{"formula": "Ru3Pt2Ni", "sg": "P3m1", "xc": "HISS", "calculated band gap [eV]": 0.0}
{"formula": "(110)-oriented half-Heusler ZrRuSb surface", "case": "15.5 Å thin film", "xc": "hybrid DFT (HSE06)", "calculated band gap [eV]": 0.0}
{"formula": "(100)-oriented CaO3 surface", "sg": "Aea2", "case": "11.3 Å thin film", "xc": "optB88-vdW", "calculated band gap [eV]": 2.3}
{"formula": "Cs2CuBrCl6", "sg": "I4/mmm", "xc": "hybrid DFT (HSE06)", "calculated band gap [eV]": 1.4}
{"formula": "(010)-oriented PdAu6In2 surface", "sg": "C2/m", "case": "4.1 Å thin film", "xc": "hybrid DFT (HSE06)", "calculated band gap [eV]": 0.0}
{"formula": "(110)-oriented B2CS surface", "sg": "I-42d", "case": "8.8 Å thin film", "xc": "GW (G0W0 from PBEsol)", "calculated band gap [eV]": 1.8}
{"formula": "Ba2YInAg2S2Se4", "sg": "C2/m", "xc": "optB88-vdW", "calculated band gap [eV]": 0.5}
{"formula": "(11-20)-oriented InAu2SbBi2 surface", "sg": "R3m", "case": "7.1 Å thin film", "xc": "hybrid DFT (HSE06)", "calculated band gap [eV]": 0.0}